Simulation summary

Task: estimate the DFT-r2SCAN result for the (11-20) surface of Ag3Cu (P-6m2) (5.6 Å film).
Answer: E_vac − EF 4.16 eV

Task: estimate the DFT-PBEsol result for a (001) film of Zr3NbBi (roughly 11 angstroms thick, using the ordered phase's crystallographic axes).
Answer: E_vac − EF 4.17 eV

Task: estimate the DFT (LDA) result for a marcasite-type OsTe2(010) slab (t_film = 9.6 Å).
Answer: E_vac − EF 4.96 eV

Task: estimate the r2SCAN+rVV10 result for a SrIrZn2(11-20) slab (R-3m, No. 166) (t_film = 10.7 Å).
Answer: E_vac − EF 3.61 eV